Simulation summary

At the r2SCAN meta-GGA level, B solutes at the symmetric Σ7 (21-30)[0001] tilt boundary in hcp Ru (interstitial occupancy, solute areal density of 3.28×10¹⁴ cm⁻²) (remark: the solute changed the boundary's structure) shows a shortest B–Ru interatomic distance of 2.07 Å, a boron solute charge by Bader partitioning of -0.14 e and a normal expansion relative to the clean grain boundary of 0.12 Å.